Calculated properties

* potassium hexafluoroiridate(IV) in P$\bar{3}$m1: r2SCAN shifted to the HSE06 gap calculated absorption onset relative to the band gap 0.07 eV, photon energy at which the direct absorption coefficient reaches 10 μm⁻¹ 5.54 eV, direct optical absorption coefficient α at λ = 589 nm 0.00 per μm, ideal solar conversion efficiency of a 0.5 micron thick PV cell without phonon-assisted absorption 6.7 %
* PuOCl2 in Immm: r2SCAN+rVV10 shifted to the HSE06 gap calculated absorption onset relative to the band gap 0.96 eV, photon energy at which the direct absorption coefficient reaches 10 μm⁻¹ 3.24 eV, direct optical absorption coefficient α at λ = 589 nm 0.00 per μm, ideal solar conversion efficiency of a 0.5 micron thick PV cell without phonon-assisted absorption 2.6 %
* PbBi6S10 in R-3m: r2SCAN+rVV10 shifted to the HSE06 gap calculated absorption onset relative to the band gap 0.61 eV, photon energy at which the direct absorption coefficient reaches 10 μm⁻¹ 2.20 eV, direct optical absorption coefficient α at λ = 589 nm 5.1 per μm, ideal solar conversion efficiency of a 0.5 micron thick PV cell without phonon-assisted absorption 20.1 %
* C$_{15}$H$_{13}$NiS$_4$ in P$\bar{1}$: r2SCAN+rVV10 shifted to the HSE06 gap calculated absorption onset relative to the band gap 0.03 eV, photon energy at which the direct absorption coefficient reaches 10 μm⁻¹ 1.81 eV, direct optical absorption coefficient α at λ = 589 nm 0.024 per μm, ideal solar conversion efficiency of a 0.5 micron thick PV cell without phonon-assisted absorption 12.1 %
* GdMnCl$_6$ in C2: r2SCAN+U+rVV10 shifted to the HSE06 gap calculated absorption onset relative to the band gap 0.18 eV, photon energy at which the direct absorption coefficient reaches 10 μm⁻¹ 2.66 eV, direct optical absorption coefficient α at λ = 589 nm 0.00 per μm, ideal solar conversion efficiency of a 0.5 micron thick PV cell without phonon-assisted absorption 18.0 %
* BaLuAgSe2S in Cmcm: r2SCAN+rVV10 shifted to the HSE06 gap calculated absorption onset relative to the band gap 0.58 eV, photon energy at which the direct absorption coefficient reaches 10 μm⁻¹ 3.79 eV, direct optical absorption coefficient α at λ = 589 nm 0.00 per μm, ideal solar conversion efficiency of a 0.5 micron thick PV cell without phonon-assisted absorption 6.3 %
* Ga$_2$AlTe$_3$ in C2/m: r2SCAN+rVV10 shifted to the HSE06 gap calculated absorption onset relative to the band gap 0.19 eV, photon energy at which the direct absorption coefficient reaches 10 μm⁻¹ 2.86 eV, direct optical absorption coefficient α at λ = 589 nm 0.87 per μm, ideal solar conversion efficiency of a 0.5 micron thick PV cell without phonon-assisted absorption 18.0 %
* Na$_4$Au$_2$BiP in Amm2: r2SCAN shifted to the HSE06 gap + spin-orbit coupling calculated absorption onset relative to the band gap 0.15 eV, photon energy at which the direct absorption coefficient reaches 10 μm⁻¹ 1.03 eV, direct optical absorption coefficient α at λ = 589 nm 31 per μm, ideal solar conversion efficiency of a 0.5 micron thick PV cell without phonon-assisted absorption 13.3 %
* YScSe$_3$ in C2/m: r2SCAN+rVV10 shifted to the HSE06 gap calculated absorption onset relative to the band gap 0.92 eV, photon energy at which the direct absorption coefficient reaches 10 μm⁻¹ 2.70 eV, direct optical absorption coefficient α at λ = 589 nm 0.00 per μm, ideal solar conversion efficiency of a 0.5 micron thick PV cell without phonon-assisted absorption 8.7 %
* AgScSnS$_3$ in Pnma: r2SCAN shifted to the HSE06 gap calculated absorption onset relative to the band gap 0.30 eV, photon energy at which the direct absorption coefficient reaches 10 μm⁻¹ 2.69 eV, direct optical absorption coefficient α at λ = 589 nm 0.036 per μm, ideal solar conversion efficiency of a 0.5 micron thick PV cell without phonon-assisted absorption 14.5 %
* SrSc$_2$Se$_4$ in Cmcm: r2SCAN+rVV10 shifted to the HSE06 gap calculated absorption onset relative to the band gap 0.65 eV, photon energy at which the direct absorption coefficient reaches 10 μm⁻¹ 2.95 eV, direct optical absorption coefficient α at λ = 589 nm 2.4 per μm, ideal solar conversion efficiency of a 0.5 micron thick PV cell without phonon-assisted absorption 13.7 %
* AgOs(PO$_4$)$_2$ in C2/m: r2SCAN shifted to the HSE06 gap calculated absorption onset relative to the band gap 0.01 eV, photon energy at which the direct absorption coefficient reaches 10 μm⁻¹ 1.64 eV, ideal solar conversion efficiency of a 0.5 micron thick PV cell without phonon-assisted absorption 29.9 %
* Hg$_4$SiSe$_6$ in Cc: r2SCAN+rVV10 shifted to the HSE06 gap calculated absorption onset relative to the band gap 0.05 eV, photon energy at which the direct absorption coefficient reaches 10 μm⁻¹ 2.30 eV, direct optical absorption coefficient α at λ = 589 nm 8.5 per μm, ideal solar conversion efficiency of a 0.5 micron thick PV cell without phonon-assisted absorption 23.0 %
* Fr$_2$LiAlP$_2$ in Ibam: r2SCAN+rVV10 shifted to the HSE06 gap calculated absorption onset relative to the band gap 0.21 eV, photon energy at which the direct absorption coefficient reaches 10 μm⁻¹ 2.66 eV, direct optical absorption coefficient α at λ = 589 nm 0.00 per μm, ideal solar conversion efficiency of a 0.5 micron thick PV cell without phonon-assisted absorption 15.7 %
* ordered Bi$_2$Te$_{1.5}$Se$_{1.5}$ in Cm: r2SCAN shifted to the HSE06 gap + spin-orbit coupling calculated absorption onset relative to the band gap 0.03 eV, photon energy at which the direct absorption coefficient reaches 10 μm⁻¹ 0.99 eV, direct optical absorption coefficient α at λ = 589 nm 75 per μm, ideal solar conversion efficiency of a 0.5 micron thick PV cell without phonon-assisted absorption 6.1 %
* RbKMg$_2$P$_2$ in P4mm: r2SCAN+rVV10 shifted to the HSE06 gap calculated absorption onset relative to the band gap 0.11 eV, photon energy at which the direct absorption coefficient reaches 10 μm⁻¹ 3.31 eV, direct optical absorption coefficient α at λ = 589 nm 0.00 per μm, ideal solar conversion efficiency of a 0.5 micron thick PV cell without phonon-assisted absorption 10.8 %
* BaAu2Te2S6 in P-1: r2SCAN+rVV10 shifted to the HSE06 gap calculated absorption onset relative to the band gap 0.16 eV, photon energy at which the direct absorption coefficient reaches 10 μm⁻¹ 2.84 eV, direct optical absorption coefficient α at λ = 589 nm 0.00 per μm, ideal solar conversion efficiency of a 0.5 micron thick PV cell without phonon-assisted absorption 7.7 %
* NaSrBi in P$\bar{6}$2m: r2SCAN shifted to the HSE06 gap + spin-orbit coupling calculated absorption onset relative to the band gap 0.25 eV, photon energy at which the direct absorption coefficient reaches 10 μm⁻¹ 1.68 eV, direct optical absorption coefficient α at λ = 589 nm 32 per μm, ideal solar conversion efficiency of a 0.5 micron thick PV cell without phonon-assisted absorption 6.6 %
* Na2CaIrCl8 in P2/m: r2SCAN+rVV10 shifted to the HSE06 gap calculated absorption onset relative to the band gap 0.28 eV, photon energy at which the direct absorption coefficient reaches 10 μm⁻¹ 1.79 eV, ideal solar conversion efficiency of a 0.5 micron thick PV cell without phonon-assisted absorption 24.8 %
* CuAl$_5$Se$_8$ in P$\bar{4}$2m: r2SCAN shifted to the HSE06 gap calculated absorption onset relative to the band gap 0.41 eV, photon energy at which the direct absorption coefficient reaches 10 μm⁻¹ 3.61 eV, direct optical absorption coefficient α at λ = 589 nm 0.00 per μm, ideal solar conversion efficiency of a 0.5 micron thick PV cell without phonon-assisted absorption 9.1 %
* CaTbCuSe3 in Cmcm: r2SCAN shifted to the HSE06 gap (remark: 4f levels left out) calculated absorption onset relative to the band gap 0.66 eV, photon energy at which the direct absorption coefficient reaches 10 μm⁻¹ 3.45 eV, direct optical absorption coefficient α at λ = 589 nm 0.18 per μm, ideal solar conversion efficiency of a 0.5 micron thick PV cell without phonon-assisted absorption 11.6 %
* Cs3BiPu2Te6 in C2/m: r2SCAN+rVV10 shifted to the HSE06 gap calculated absorption onset relative to the band gap 0.26 eV, photon energy at which the direct absorption coefficient reaches 10 μm⁻¹ 3.32 eV, direct optical absorption coefficient α at λ = 589 nm 0.00 per μm, ideal solar conversion efficiency of a 0.5 micron thick PV cell without phonon-assisted absorption 11.9 %
* CsTb$_2$Ag$_3$Te$_5$ in Cmcm: r2SCAN+rVV10 shifted to the HSE06 gap (remark: 4f levels left out) calculated absorption onset relative to the band gap 0.47 eV, photon energy at which the direct absorption coefficient reaches 10 μm⁻¹ 2.51 eV, direct optical absorption coefficient α at λ = 589 nm 1.5 per μm, ideal solar conversion efficiency of a 0.5 micron thick PV cell without phonon-assisted absorption 16.5 %
* K2Ba2O3 in C2/m: r2SCAN+rVV10 shifted to the HSE06 gap calculated absorption onset relative to the band gap 0.45 eV, photon energy at which the direct absorption coefficient reaches 10 μm⁻¹ 3.47 eV, direct optical absorption coefficient α at λ = 589 nm 0.00 per μm, ideal solar conversion efficiency of a 0.5 micron thick PV cell without phonon-assisted absorption 6.9 %
* SrYAgTe$_3$ in Cmcm: r2SCAN+rVV10 shifted to the HSE06 gap calculated absorption onset relative to the band gap 0.33 eV, photon energy at which the direct absorption coefficient reaches 10 μm⁻¹ 2.80 eV, direct optical absorption coefficient α at λ = 589 nm 1.9 per μm, ideal solar conversion efficiency of a 0.5 micron thick PV cell without phonon-assisted absorption 19.2 %
* Ca2CrRuO6 in C2/m: r2SCAN+U shifted to the HSE06 gap calculated absorption onset relative to the band gap 0.22 eV, photon energy at which the direct absorption coefficient reaches 10 μm⁻¹ 2.27 eV, direct optical absorption coefficient α at λ = 589 nm 1.4 per μm, ideal solar conversion efficiency of a 0.5 micron thick PV cell without phonon-assisted absorption 19.1 %
* LiDyTe$_2$ in P$\bar{3}$m1: r2SCAN+rVV10 shifted to the HSE06 gap (remark: 4f levels left out) calculated absorption onset relative to the band gap 0.88 eV, photon energy at which the direct absorption coefficient reaches 10 μm⁻¹ 2.52 eV, direct optical absorption coefficient α at λ = 589 nm 0.00 per μm, ideal solar conversion efficiency of a 0.5 micron thick PV cell without phonon-assisted absorption 8.4 %
* ordered MoSe$_{1.5}$S$_{0.5}$ in P3m1: r2SCAN+rVV10 shifted to the HSE06 gap calculated absorption onset relative to the band gap 0.65 eV, photon energy at which the direct absorption coefficient reaches 10 μm⁻¹ 1.99 eV, direct optical absorption coefficient α at λ = 589 nm 14 per μm, ideal solar conversion efficiency of a 0.5 micron thick PV cell without phonon-assisted absorption 16.6 %
* AgGaTeS in Cc: r2SCAN+rVV10 shifted to the HSE06 gap calculated absorption onset relative to the band gap 0.19 eV, photon energy at which the direct absorption coefficient reaches 10 μm⁻¹ 2.72 eV, direct optical absorption coefficient α at λ = 589 nm 2.9 per μm, ideal solar conversion efficiency of a 0.5 micron thick PV cell without phonon-assisted absorption 24.4 %
* BiSc$_2$RuO$_8$ in Cmmm: r2SCAN shifted to the HSE06 gap calculated absorption onset relative to the band gap 0.00 eV, photon energy at which the direct absorption coefficient reaches 10 μm⁻¹ 2.46 eV, direct optical absorption coefficient α at λ = 589 nm 2.9 per μm, ideal solar conversion efficiency of a 0.5 micron thick PV cell without phonon-assisted absorption 30.4 %
* ordered In$_{0.5}$Al$_{0.5}$Sb in P$\bar{4}$m2: r2SCAN+rVV10 shifted to the HSE06 gap calculated absorption onset relative to the band gap 0.10 eV, photon energy at which the direct absorption coefficient reaches 10 μm⁻¹ 2.18 eV, direct optical absorption coefficient α at λ = 589 nm 7.7 per μm, ideal solar conversion efficiency of a 0.5 micron thick PV cell without phonon-assisted absorption 29.6 %
* Cs$_3$RbZn$_2$Sn$_2$ in Pm: r2SCAN shifted to the HSE06 gap calculated absorption onset relative to the band gap 0.07 eV, photon energy at which the direct absorption coefficient reaches 10 μm⁻¹ 1.57 eV, direct optical absorption coefficient α at λ = 589 nm 42 per μm, ideal solar conversion efficiency of a 0.5 micron thick PV cell without phonon-assisted absorption 28.1 %